Calculated properties

O vacancy close to the Al0.25Ga0.75N(0001)/Al2O3 interface, a-Al2O3/Al0.25Ga0.75N(0001) Ga-face, interface 1, 2.7 Å into the a-Al2O3, site bonded to 4 Al by HSE06 (remark: one site in one model; a metastable level; includes a wider rearrangement of the stack; this method missed its lab check) -> transition level above valence band of Al0.25Ga0.75N (+1/0) 2.56 eV, transition level below conduction band of Al0.25Ga0.75N (+1/0) 1.16 eV, transition level above valence band of amorphous Al2O3 (+1/0) 2.99 eV, transition level below conduction band of amorphous Al2O3 (+1/0) 2.44 eV
V_N near the interfaces of Si3N4 on polar-terminated Al0.25Ga0.75N, a-Si3N4/Al0.25Ga0.75N(000-1) N-face, interface 2, 2.3 Å into the a-Si3N4, site bonded to 3 Si by TASK (remark: one site in one model; includes a wider rearrangement of the stack; the defect moves or rebonds away from this site; not converged with the cell's size; the same calculation in HSE06 missed its lab check) -> transition level above valence band of Al0.25Ga0.75N (+3/-1) 2.52 eV